First-principles data

crystal; case; functional; remark; result
gaseous CHCCHCCCHCHO; partial pressure 10 Pa in 100 Pa of N₂; unimolecular rate theory on ωB97M-V//PBE0-D3(BJ); "this method missed its lab check on main-group rates; faster routes may be missing"; "upper-limit log10 k_tot (k_tot in s⁻¹), single-step unimolecular dissociation, all channels, 100 °C -24.9; upper-limit log10 k_tot (k_tot in s⁻¹), single-step unimolecular dissociation, all channels, 200 °C -15.9; upper-limit log10 k_tot (k_tot in s⁻¹), single-step unimolecular dissociation, all channels, 300 °C -10.0; upper-limit log10 k_tot (k_tot in s⁻¹), single-step unimolecular dissociation, all channels, 400 °C -5.6; temperature at which the upper bound on the total single-step unimolecular decomposition rate constant reaches 0.01 s⁻¹ 515 °C"
gaseous CH3N(CH3)CHCH2; partial pressure 10 Pa in 100 Pa of N₂; unimolecular rate theory on ωB97M-V//PBE0-D3(BJ); "this method missed its lab check on main-group rates; faster routes may be missing"; "upper-limit log10 k_tot (k_tot in s⁻¹), single-step unimolecular dissociation, all channels, 100 °C -21.9; upper-limit log10 k_tot (k_tot in s⁻¹), single-step unimolecular dissociation, all channels, 200 °C -13.4; upper-limit log10 k_tot (k_tot in s⁻¹), single-step unimolecular dissociation, all channels, 300 °C -7.8; upper-limit log10 k_tot (k_tot in s⁻¹), single-step unimolecular dissociation, all channels, 400 °C -3.8; temperature at which the upper bound on the total single-step unimolecular decomposition rate constant reaches 0.01 s⁻¹ 460 °C"
gaseous IrF6; partial pressure 10 Pa in 100 Pa of N₂; unimolecular rate theory on PBE0-D3(BJ); the same calculation in ωB97M-V missed its lab check on main-group rates; "upper-limit log10 k_tot (k_tot in s⁻¹), single-step unimolecular dissociation, all channels, 100 °C -23.9; upper-limit log10 k_tot (k_tot in s⁻¹), single-step unimolecular dissociation, all channels, 200 °C -14.9; upper-limit log10 k_tot (k_tot in s⁻¹), single-step unimolecular dissociation, all channels, 300 °C -9.2; upper-limit log10 k_tot (k_tot in s⁻¹), single-step unimolecular dissociation, all channels, 400 °C -5.4; temperature at which the upper bound on the total single-step unimolecular decomposition rate constant reaches 0.01 s⁻¹ 540 °C"
gaseous W(C6H6)2; partial pressure 10 Pa in 100 Pa of N₂; unimolecular rate theory on r2SCAN-D4//PBE0-D3(BJ); "the same calculation in ωB97M-V missed its lab check on main-group rates; the fastest channel needs a change of spin, so may be far slower; a ground state's spin is unsure"; "upper-limit log10 k_tot (k_tot in s⁻¹), single-step unimolecular dissociation, all channels, 100 °C -33.9; upper-limit log10 k_tot (k_tot in s⁻¹), single-step unimolecular dissociation, all channels, 200 °C -22.5; upper-limit log10 k_tot (k_tot in s⁻¹), single-step unimolecular dissociation, all channels, 300 °C -15.1; upper-limit log10 k_tot (k_tot in s⁻¹), single-step unimolecular dissociation, all channels, 400 °C -10.0; temperature at which the upper bound on the total single-step unimolecular decomposition rate constant reaches 0.01 s⁻¹ 650 °C"
gaseous PhMe; partial pressure 10 Pa in 100 Pa of N₂; unimolecular rate theory on CCSD(T)//PBE0-D3(BJ); "the same calculation in ωB97M-V missed its lab check on main-group rates; faster routes may be missing"; "upper-limit log10 k_tot (k_tot in s⁻¹), single-step unimolecular dissociation, all channels, 100 °C -36.6; upper-limit log10 k_tot (k_tot in s⁻¹), single-step unimolecular dissociation, all channels, 200 °C -25.4; upper-limit log10 k_tot (k_tot in s⁻¹), single-step unimolecular dissociation, all channels, 300 °C -18.1; upper-limit log10 k_tot (k_tot in s⁻¹), single-step unimolecular dissociation, all channels, 400 °C -12.9; temperature at which the upper bound on the total single-step unimolecular decomposition rate constant reaches 0.01 s⁻¹ 785 °C"
gaseous OCHCHCO; partial pressure 10 Pa in 100 Pa of N₂; unimolecular rate theory on ωB97M-V//PBE0-D3(BJ); "this method missed its lab check on main-group rates; faster routes may be missing; the fastest channel needs a change of spin, so may be far slower; a species has a lower, rearranged form"; "upper-limit log10 k_tot (k_tot in s⁻¹), single-step unimolecular dissociation, all channels, 100 °C -27.3; upper-limit log10 k_tot (k_tot in s⁻¹), single-step unimolecular dissociation, all channels, 200 °C -18.2; upper-limit log10 k_tot (k_tot in s⁻¹), single-step unimolecular dissociation, all channels, 300 °C -12.4; upper-limit log10 k_tot (k_tot in s⁻¹), single-step unimolecular dissociation, all channels, 400 °C -8.4; temperature at which the upper bound on the total single-step unimolecular decomposition rate constant reaches 0.01 s⁻¹ 680 °C"
gaseous cyclo[C(CH(CH3)2)CH2CH2CH(CH3)CH2CH]; partial pressure 10 Pa in 100 Pa of N₂; unimolecular rate theory on PBE0-D3(BJ); "the same calculation in ωB97M-V missed its lab check on main-group rates; faster routes may be missing"; "upper-limit log10 k_tot (k_tot in s⁻¹), single-step unimolecular dissociation, all channels, 100 °C -21.7; upper-limit log10 k_tot (k_tot in s⁻¹), single-step unimolecular dissociation, all channels, 200 °C -13.3; upper-limit log10 k_tot (k_tot in s⁻¹), single-step unimolecular dissociation, all channels, 300 °C -7.6; upper-limit log10 k_tot (k_tot in s⁻¹), single-step unimolecular dissociation, all channels, 400 °C -3.5; temperature at which the upper bound on the total single-step unimolecular decomposition rate constant reaches 0.01 s⁻¹ 450 °C"
gaseous MoO3; partial pressure 10 Pa in 100 Pa of N₂; unimolecular rate theory on CCSD(T)//PBE0-D3(BJ); "the same calculation in ωB97M-V missed its lab check on main-group rates; a large T1 diagnostic"; "upper-limit log10 k_tot (k_tot in s⁻¹), single-step unimolecular dissociation, all channels, 100 °C -65.6; upper-limit log10 k_tot (k_tot in s⁻¹), single-step unimolecular dissociation, all channels, 200 °C -49.0; upper-limit log10 k_tot (k_tot in s⁻¹), single-step unimolecular dissociation, all channels, 300 °C -38.2; upper-limit log10 k_tot (k_tot in s⁻¹), single-step unimolecular dissociation, all channels, 400 °C -30.7"
gaseous CHCOH; partial pressure 10 Pa in 100 Pa of N₂; unimolecular rate theory on PBE0-D3(BJ); "the same calculation in ωB97M-V missed its lab check on main-group rates; faster routes may be missing"; "upper-limit log10 k_tot (k_tot in s⁻¹), single-step unimolecular dissociation, all channels, 100 °C -25.0; upper-limit log10 k_tot (k_tot in s⁻¹), single-step unimolecular dissociation, all channels, 200 °C -17.1; upper-limit log10 k_tot (k_tot in s⁻¹), single-step unimolecular dissociation, all channels, 300 °C -12.0; upper-limit log10 k_tot (k_tot in s⁻¹), single-step unimolecular dissociation, all channels, 400 °C -8.5; temperature at which the upper bound on the total single-step unimolecular decomposition rate constant reaches 0.01 s⁻¹ 735 °C"
gaseous MoO2Cl; 10 Pa in 100 Pa of N2; unimolecular rate theory on ωB97M(2)//PBE0-D3(BJ); the same calculation in ωB97M-V missed its lab check on main-group rates; "upper-limit log10 k_tot (k_tot in s⁻¹), single-step unimolecular dissociation, all channels, 100 °C -48.9; upper-limit log10 k_tot (k_tot in s⁻¹), single-step unimolecular dissociation, all channels, 200 °C -35.9; upper-limit log10 k_tot (k_tot in s⁻¹), single-step unimolecular dissociation, all channels, 300 °C -27.5; upper-limit log10 k_tot (k_tot in s⁻¹), single-step unimolecular dissociation, all channels, 400 °C -21.6"
gaseous cymene; 10 Pa in 100 Pa of N2, cymene: p-cymene; unimolecular rate theory on r2SCAN-D4//PBE0-D3(BJ); "the same calculation in ωB97M-V missed its lab check on main-group rates; faster routes may be missing"; "upper-limit log10 k_tot (k_tot in s⁻¹), single-step unimolecular dissociation, all channels, 100 °C -19.7; upper-limit log10 k_tot (k_tot in s⁻¹), single-step unimolecular dissociation, all channels, 200 °C -11.5; upper-limit log10 k_tot (k_tot in s⁻¹), single-step unimolecular dissociation, all channels, 300 °C -6.1; upper-limit log10 k_tot (k_tot in s⁻¹), single-step unimolecular dissociation, all channels, 400 °C -2.4; temperature at which the upper bound on the total single-step unimolecular decomposition rate constant reaches 0.01 s⁻¹ 410 °C"
gaseous Mo(C6H6)(CO)3; 10 Pa in 100 Pa of N2; unimolecular rate theory on r2SCAN-D4//PBE0-D3(BJ); the same calculation in ωB97M-V missed its lab check on main-group rates; "upper-limit log10 k_tot (k_tot in s⁻¹), single-step unimolecular dissociation, all channels, 100 °C -15.2; upper-limit log10 k_tot (k_tot in s⁻¹), single-step unimolecular dissociation, all channels, 200 °C -7.9; upper-limit log10 k_tot (k_tot in s⁻¹), single-step unimolecular dissociation, all channels, 300 °C -3.3; upper-limit log10 k_tot (k_tot in s⁻¹), single-step unimolecular dissociation, all channels, 400 °C 0.0; temperature at which the upper bound on the total single-step unimolecular decomposition rate constant reaches 0.01 s⁻¹ 335 °C"
gaseous (CH3)3CNH2; partial pressure 10 Pa in 100 Pa of N₂; unimolecular rate theory on ωB97M(2)//PBE0-D3(BJ); the same calculation in ωB97M-V missed its lab check on main-group rates; "upper-limit log10 k_tot (k_tot in s⁻¹), single-step unimolecular dissociation, all channels, 100 °C -27.5; upper-limit log10 k_tot (k_tot in s⁻¹), single-step unimolecular dissociation, all channels, 200 °C -18.6; upper-limit log10 k_tot (k_tot in s⁻¹), single-step unimolecular dissociation, all channels, 300 °C -12.3; upper-limit log10 k_tot (k_tot in s⁻¹), single-step unimolecular dissociation, all channels, 400 °C -7.6; temperature at which the upper bound on the total single-step unimolecular decomposition rate constant reaches 0.01 s⁻¹ 575 °C"
gaseous CH3N(CH3)CH2C(CH3)O; partial pressure 10 Pa in 100 Pa of N₂; unimolecular rate theory on ωB97M-V//PBE0-D3(BJ); "this method missed its lab check on main-group rates; faster routes may be missing"; "upper-limit log10 k_tot (k_tot in s⁻¹), single-step unimolecular dissociation, all channels, 100 °C -21.8; upper-limit log10 k_tot (k_tot in s⁻¹), single-step unimolecular dissociation, all channels, 200 °C -12.9; upper-limit log10 k_tot (k_tot in s⁻¹), single-step unimolecular dissociation, all channels, 300 °C -7.1; upper-limit log10 k_tot (k_tot in s⁻¹), single-step unimolecular dissociation, all channels, 400 °C -3.0; temperature at which the upper bound on the total single-step unimolecular decomposition rate constant reaches 0.01 s⁻¹ 430 °C"
gaseous Cu(hfac)(cod); 10 Pa in 100 Pa of N2, cod: 1,5-cyclooctadiene, hfac: hexafluoroacetylacetonate; unimolecular rate theory on PBE0-D3(BJ); "the same calculation in ωB97M-V missed its lab check on main-group rates; faster routes may be missing"; "upper-limit log10 k_tot (k_tot in s⁻¹), single-step unimolecular dissociation, all channels, 100 °C -6.2; upper-limit log10 k_tot (k_tot in s⁻¹), single-step unimolecular dissociation, all channels, 200 °C -0.7; upper-limit log10 k_tot (k_tot in s⁻¹), single-step unimolecular dissociation, all channels, 300 °C 2.9; upper-limit log10 k_tot (k_tot in s⁻¹), single-step unimolecular dissociation, all channels, 400 °C 5.3; temperature at which the upper bound on the total single-step unimolecular decomposition rate constant reaches 0.01 s⁻¹ 170 °C"
gaseous CH2CHCHCH2; 10 Pa in 100 Pa of N2; unimolecular rate theory on r2SCAN-D4//PBE0-D3(BJ); "the same calculation in ωB97M-V missed its lab check on main-group rates; faster routes may be missing"; "upper-limit log10 k_tot (k_tot in s⁻¹), single-step unimolecular dissociation, all channels, 100 °C -37.1; upper-limit log10 k_tot (k_tot in s⁻¹), single-step unimolecular dissociation, all channels, 200 °C -25.5; upper-limit log10 k_tot (k_tot in s⁻¹), single-step unimolecular dissociation, all channels, 300 °C -18.0; upper-limit log10 k_tot (k_tot in s⁻¹), single-step unimolecular dissociation, all channels, 400 °C -12.7; temperature at which the upper bound on the total single-step unimolecular decomposition rate constant reaches 0.01 s⁻¹ 765 °C"
gaseous CH3CH(OH)CH2NCH2; 10 Pa in 100 Pa of N2; unimolecular rate theory on ωB97M-V//PBE0-D3(BJ); "this method missed its lab check on main-group rates; faster routes may be missing"; "upper-limit log10 k_tot (k_tot in s⁻¹), single-step unimolecular dissociation, all channels, 100 °C -23.0; upper-limit log10 k_tot (k_tot in s⁻¹), single-step unimolecular dissociation, all channels, 200 °C -14.4; upper-limit log10 k_tot (k_tot in s⁻¹), single-step unimolecular dissociation, all channels, 300 °C -8.3; upper-limit log10 k_tot (k_tot in s⁻¹), single-step unimolecular dissociation, all channels, 400 °C -4.1; temperature at which the upper bound on the total single-step unimolecular decomposition rate constant reaches 0.01 s⁻¹ 465 °C"
gaseous Al(N(CH3)2)2(hfac); 10 Pa in 100 Pa of N2, hfac: hexafluoroacetylacetonate; unimolecular rate theory on ωB97M-V//PBE0-D3(BJ); this method missed its lab check on main-group rates; "upper-limit log10 k_tot (k_tot in s⁻¹), single-step unimolecular dissociation, all channels, 100 °C -18.2; upper-limit log10 k_tot (k_tot in s⁻¹), single-step unimolecular dissociation, all channels, 200 °C -11.5; upper-limit log10 k_tot (k_tot in s⁻¹), single-step unimolecular dissociation, all channels, 300 °C -6.7; upper-limit log10 k_tot (k_tot in s⁻¹), single-step unimolecular dissociation, all channels, 400 °C -2.9; temperature at which the upper bound on the total single-step unimolecular decomposition rate constant reaches 0.01 s⁻¹ 425 °C"
gaseous ZrCp2Cl2; 10 Pa in 100 Pa of N2; unimolecular rate theory on ωB97M-V//PBE0-D3(BJ); this method missed its lab check on main-group rates; "upper-limit log10 k_tot (k_tot in s⁻¹), single-step unimolecular dissociation, all channels, 100 °C -30.5; upper-limit log10 k_tot (k_tot in s⁻¹), single-step unimolecular dissociation, all channels, 200 °C -19.7; upper-limit log10 k_tot (k_tot in s⁻¹), single-step unimolecular dissociation, all channels, 300 °C -12.6; upper-limit log10 k_tot (k_tot in s⁻¹), single-step unimolecular dissociation, all channels, 400 °C -7.7; temperature at which the upper bound on the total single-step unimolecular decomposition rate constant reaches 0.01 s⁻¹ 570 °C"
gaseous MoOCl4; partial pressure 10 Pa in 100 Pa of N₂; unimolecular rate theory on PBE0-D3(BJ); the same calculation in ωB97M-V missed its lab check on main-group rates; "upper-limit log10 k_tot (k_tot in s⁻¹), single-step unimolecular dissociation, all channels, 100 °C -10.8; upper-limit log10 k_tot (k_tot in s⁻¹), single-step unimolecular dissociation, all channels, 200 °C -5.6; upper-limit log10 k_tot (k_tot in s⁻¹), single-step unimolecular dissociation, all channels, 300 °C -2.3; upper-limit log10 k_tot (k_tot in s⁻¹), single-step unimolecular dissociation, all channels, 400 °C -0.1; temperature at which the upper bound on the total single-step unimolecular decomposition rate constant reaches 0.01 s⁻¹ 310 °C"
gaseous AlCpI2; 10 Pa in 100 Pa of N2; unimolecular rate theory on ωB97M(2)//PBE0-D3(BJ); the same calculation in ωB97M-V missed its lab check on main-group rates; "upper-limit log10 k_tot (k_tot in s⁻¹), single-step unimolecular dissociation, all channels, 100 °C -26.3; upper-limit log10 k_tot (k_tot in s⁻¹), single-step unimolecular dissociation, all channels, 200 °C -16.6; upper-limit log10 k_tot (k_tot in s⁻¹), single-step unimolecular dissociation, all channels, 300 °C -10.3; upper-limit log10 k_tot (k_tot in s⁻¹), single-step unimolecular dissociation, all channels, 400 °C -5.9; temperature at which the upper bound on the total single-step unimolecular decomposition rate constant reaches 0.01 s⁻¹ 525 °C"
gaseous Ru(C2H5)Cp(CO)2; 10 Pa in 100 Pa of N2; unimolecular rate theory on PBE0-D3(BJ); the same calculation in ωB97M-V missed its lab check on main-group rates; "upper-limit log10 k_tot (k_tot in s⁻¹), single-step unimolecular dissociation, all channels, 100 °C -4.5; upper-limit log10 k_tot (k_tot in s⁻¹), single-step unimolecular dissociation, all channels, 200 °C 0.2; upper-limit log10 k_tot (k_tot in s⁻¹), single-step unimolecular dissociation, all channels, 300 °C 3.3; upper-limit log10 k_tot (k_tot in s⁻¹), single-step unimolecular dissociation, all channels, 400 °C 5.4; temperature at which the upper bound on the total single-step unimolecular decomposition rate constant reaches 0.01 s⁻¹ 145 °C"
gaseous ZrBr4; partial pressure 10 Pa in 100 Pa of N₂; unimolecular rate theory on ωB97M-V//PBE0-D3(BJ); this method missed its lab check on main-group rates; "upper-limit log10 k_tot (k_tot in s⁻¹), single-step unimolecular dissociation, all channels, 100 °C -37.4; upper-limit log10 k_tot (k_tot in s⁻¹), single-step unimolecular dissociation, all channels, 200 °C -26.1; upper-limit log10 k_tot (k_tot in s⁻¹), single-step unimolecular dissociation, all channels, 300 °C -18.9; upper-limit log10 k_tot (k_tot in s⁻¹), single-step unimolecular dissociation, all channels, 400 °C -14.0"
gaseous Ti(CH3)2Cp2; partial pressure 10 Pa in 100 Pa of N₂; unimolecular rate theory on ωB97M-V//PBE0-D3(BJ); this method missed its lab check on main-group rates; "upper-limit log10 k_tot (k_tot in s⁻¹), single-step unimolecular dissociation, all channels, 100 °C -3.8; upper-limit log10 k_tot (k_tot in s⁻¹), single-step unimolecular dissociation, all channels, 200 °C 1.0; upper-limit log10 k_tot (k_tot in s⁻¹), single-step unimolecular dissociation, all channels, 300 °C 4.1; upper-limit log10 k_tot (k_tot in s⁻¹), single-step unimolecular dissociation, all channels, 400 °C 6.0; temperature at which the upper bound on the total single-step unimolecular decomposition rate constant reaches 0.01 s⁻¹ 130 °C"
gaseous MoO2F; 10 Pa in 100 Pa of N2; unimolecular rate theory on ωB97M(2)//PBE0-D3(BJ); the same calculation in ωB97M-V missed its lab check on main-group rates; "upper-limit log10 k_tot (k_tot in s⁻¹), single-step unimolecular dissociation, all channels, 100 °C -65.5; upper-limit log10 k_tot (k_tot in s⁻¹), single-step unimolecular dissociation, all channels, 200 °C -48.9; upper-limit log10 k_tot (k_tot in s⁻¹), single-step unimolecular dissociation, all channels, 300 °C -38.1; upper-limit log10 k_tot (k_tot in s⁻¹), single-step unimolecular dissociation, all channels, 400 °C -30.6"
gaseous SiF2; partial pressure 10 Pa in 100 Pa of N₂; unimolecular rate theory on r2SCAN-D4//PBE0-D3(BJ); the same calculation in ωB97M-V missed its lab check on main-group rates; "upper-limit log10 k_tot (k_tot in s⁻¹), single-step unimolecular dissociation, all channels, 100 °C -78.0; upper-limit log10 k_tot (k_tot in s⁻¹), single-step unimolecular dissociation, all channels, 200 °C -59.5; upper-limit log10 k_tot (k_tot in s⁻¹), single-step unimolecular dissociation, all channels, 300 °C -47.4; upper-limit log10 k_tot (k_tot in s⁻¹), single-step unimolecular dissociation, all channels, 400 °C -38.9"
gaseous HfBr4; 10 Pa in 100 Pa of N2; unimolecular rate theory on r2SCAN-D4//PBE0-D3(BJ); the same calculation in ωB97M-V missed its lab check on main-group rates; "upper-limit log10 k_tot (k_tot in s⁻¹), single-step unimolecular dissociation, all channels, 100 °C -43.5; upper-limit log10 k_tot (k_tot in s⁻¹), single-step unimolecular dissociation, all channels, 200 °C -30.7; upper-limit log10 k_tot (k_tot in s⁻¹), single-step unimolecular dissociation, all channels, 300 °C -22.6; upper-limit log10 k_tot (k_tot in s⁻¹), single-step unimolecular dissociation, all channels, 400 °C -17.0"
gaseous CF3C(O)CCOH; partial pressure 10 Pa in 100 Pa of N₂; unimolecular rate theory on r2SCAN-D4//PBE0-D3(BJ); "the same calculation in ωB97M-V missed its lab check on main-group rates; faster routes may be missing"; "upper-limit log10 k_tot (k_tot in s⁻¹), single-step unimolecular dissociation, all channels, 100 °C -15.5; upper-limit log10 k_tot (k_tot in s⁻¹), single-step unimolecular dissociation, all channels, 200 °C -8.2; upper-limit log10 k_tot (k_tot in s⁻¹), single-step unimolecular dissociation, all channels, 300 °C -3.5; upper-limit log10 k_tot (k_tot in s⁻¹), single-step unimolecular dissociation, all channels, 400 °C -0.5; temperature at which the upper bound on the total single-step unimolecular decomposition rate constant reaches 0.01 s⁻¹ 345 °C"
gaseous WOCl2; 10 Pa in 100 Pa of N2; unimolecular rate theory on ωB97M-V//PBE0-D3(BJ); "this method missed its lab check on main-group rates; a ground state's spin is unsure"; "upper-limit log10 k_tot (k_tot in s⁻¹), single-step unimolecular dissociation, all channels, 100 °C -48.7; upper-limit log10 k_tot (k_tot in s⁻¹), single-step unimolecular dissociation, all channels, 200 °C -35.7; upper-limit log10 k_tot (k_tot in s⁻¹), single-step unimolecular dissociation, all channels, 300 °C -27.3; upper-limit log10 k_tot (k_tot in s⁻¹), single-step unimolecular dissociation, all channels, 400 °C -21.5"
gaseous AlH2Cp; 10 Pa in 100 Pa of N2; unimolecular rate theory on ωB97M-V//PBE0-D3(BJ); this method missed its lab check on main-group rates; "upper-limit log10 k_tot (k_tot in s⁻¹), single-step unimolecular dissociation, all channels, 100 °C -17.9; upper-limit log10 k_tot (k_tot in s⁻¹), single-step unimolecular dissociation, all channels, 200 °C -11.4; upper-limit log10 k_tot (k_tot in s⁻¹), single-step unimolecular dissociation, all channels, 300 °C -7.1; upper-limit log10 k_tot (k_tot in s⁻¹), single-step unimolecular dissociation, all channels, 400 °C -4.1; temperature at which the upper bound on the total single-step unimolecular decomposition rate constant reaches 0.01 s⁻¹ 495 °C"
gaseous CH3Cl; partial pressure 10 Pa in 100 Pa of N₂; unimolecular rate theory on r2SCAN-D4//PBE0-D3(BJ); the same calculation in ωB97M-V missed its lab check on main-group rates; "upper-limit log10 k_tot (k_tot in s⁻¹), single-step unimolecular dissociation, all channels, 100 °C -33.6; upper-limit log10 k_tot (k_tot in s⁻¹), single-step unimolecular dissociation, all channels, 200 °C -23.9; upper-limit log10 k_tot (k_tot in s⁻¹), single-step unimolecular dissociation, all channels, 300 °C -17.6; upper-limit log10 k_tot (k_tot in s⁻¹), single-step unimolecular dissociation, all channels, 400 °C -13.2"
gaseous iPr-dad; 10 Pa in 100 Pa of N2, iPr-dad: 1,4-diisopropyl-1,4-diazabutadiene; unimolecular rate theory on ωB97M-V//PBE0-D3(BJ); "this method missed its lab check on main-group rates; faster routes may be missing"; "upper-limit log10 k_tot (k_tot in s⁻¹), single-step unimolecular dissociation, all channels, 100 °C -21.5; upper-limit log10 k_tot (k_tot in s⁻¹), single-step unimolecular dissociation, all channels, 200 °C -12.8; upper-limit log10 k_tot (k_tot in s⁻¹), single-step unimolecular dissociation, all channels, 300 °C -7.1; upper-limit log10 k_tot (k_tot in s⁻¹), single-step unimolecular dissociation, all channels, 400 °C -3.0; temperature at which the upper bound on the total single-step unimolecular decomposition rate constant reaches 0.01 s⁻¹ 430 °C"